DFT results

When Ni2Cu3Ag (Amm2) is calculated with r2SCAN+rVV10 (remark: doubtful: it includes the strain energy of another functional's geometry), the energy of mixing from NiCu2 and NiAg2 in the I4/mmm structure is 47.95 meV/atom.